First-principles data

Within r2SCAN+rVV10, Y<sub>2</sub>MgTe<sub>3</sub> (No. 167) is found to have a mean interband ε2 from 800 to 2500 nm of 11. HfPo (No. 194) was studied in r2SCAN, where its permittivity at 633 nm (ε1) equals 3.1 and its permittivity at 633 nm (ε2) equals 23. Within HSE06, Ba<sub>3</sub>In<sub>2</sub>PuO<sub>9</sub> (No. 164) is found to have a calculated band gap of 2.35 eV. Within r2SCAN, alpha-aluminium arsenate is found to have an elastic constant (C11) of 57.9 GPa, an elastic constant (C12) of 17.5 GPa, an elastic constant (C13) of 18.7 GPa, an elastic constant (C33) of 92.8 GPa, an elastic constant (C44) of 35.8 GPa and an elastic constant (C14) of 5.4 GPa. Within r2SCAN, Ba<sub>3</sub>Pb<sub>2</sub>TeO<sub>9</sub> (No. 2) is found to have a volume of 16.1 Å³ per atom. LaCuSbO (P4/nmm) was studied in r2SCAN, where its interband ε2 (0.5 eV) equals 6.8, its interband ε2 (0.75 eV) equals 9.8, its interband ε2 (1 eV) equals 10, its interband ε2 (1.25 eV) equals 5.1, its interband ε2 (1.5 eV) equals 3.1 and its interband ε2 (2 eV) equals 1.8. Within r2SCAN, SrPd<sub>3</sub>Ga<sub>9</sub> (No. 12) is found to have an interband ε2 (0.5 eV) of 123, an interband ε2 (0.75 eV) of 78, an interband ε2 (1 eV) of 58, an interband ε2 (1.25 eV) of 50, an interband ε2 (1.5 eV) of 41 and an interband ε2 (2 eV) of 28. Within r2SCAN+U+rVV10, NH<sub>4</sub>Fe<sub>3</sub>(SO<sub>4</sub>)<sub>2</sub>(OH)<sub>6</sub> (No. 5) is found to have a formation energy of -1.32 eV per atom. La2MgPdO6 (P21/c) was studied in r2SCAN, where its mean electron effective mass equals 1.90 electron masses. Within r2SCAN, Ti2TaPt3 (Imma) is found to have a resistivity times mean free path along worst axis of 13.3 ×10⁻¹⁶ Ω m² and a spin polarisation of current of 9 %. Within r2SCAN, Zr<sub>6</sub>Co<sub>2</sub>Cu (No. 71) is found to have a nearest neighbours (Zr–Co) of 2.52 Å and a nearest neighbours (Zr–Cu) of 2.77 Å. K<sub>3</sub>La<sub>2</sub>BiS<sub>6</sub> (No. 12) was studied in HSE06, where its calculated band gap equals 3.60 eV.